Simulation summary

orthorhombic V₃Sb (Cmcm, No. 63) by r2SCAN => density 7.514 g/cm³, mean distance to the nearest neighbour 2.510 Å, lattice constant a 5.752 Å, lattice constant b 9.398 Å, lattice constant c 4.490 Å, mean distance from the Sb site to its 14 nearest neighbours 2.972 Å
tetragonal Mo₅Ru (P4/mmm, No. 123) by r2SCAN => density 10.42 g/cm³, mean distance to the nearest neighbour 2.700 Å, lattice constant a 3.138 Å, lattice constant c 9.396 Å, mean distance from the Mo site to its first shell of neighbours 2.811 Å
rhombohedral PbSi₆CGe₆ (R3m, No. 160) by r2SCAN => density 4.652 g/cm³, mean distance to the nearest neighbour 2.362 Å, lattice constant a 3.883 Å, lattice constant c 67.54 Å, mean distance from the Pb site to its first shell of neighbours 2.305 Å
orthorhombic AgAlZr₂O₆ (Pmm2, No. 25) by r2SCAN => density 5.112 g/cm³, mean distance to the nearest neighbour 1.989 Å, lattice constant a 3.589 Å, lattice constant b 9.177 Å, lattice constant c 4.076 Å, mean distance from the Ag site to its 8 nearest neighbours 2.625 Å
trigonal CaZnTeSO₈ (P3m1, No. 156) by r2SCAN => density 3.876 g/cm³, mean distance to the nearest neighbour 1.739 Å, lattice constant a 5.450 Å, lattice constant c 6.547 Å, mean distance from the Zn site to its 6 nearest neighbours 2.085 Å
cubic Pd₃Se₄ (Fd3̄m, No. 227) by r2SCAN => density 7.191 g/cm³, mean distance to the nearest neighbour 2.488 Å, lattice constant a 10.55 Å, mean distance from the Pd site to its first shell of neighbours 2.518 Å
Zr4Ta4SiGe3 (Pm) by r2SCAN => density 10.07 g/cm³, mean distance to the nearest neighbour 2.688 Å, lattice constant a 7.031 Å, lattice constant b 3.663 Å, lattice constant c 8.546 Å, β of the conventional cell 90.20 °
rhombohedral scandium oxide fluoride (ScOF) (R3̄m, No. 166) by PBEsol => density 4.135 g/cm³, mean distance to the nearest neighbour 2.150 Å, lattice constant a 3.532 Å, lattice constant c 17.84 Å, mean distance from the Sc site to its 8 nearest neighbours 2.194 Å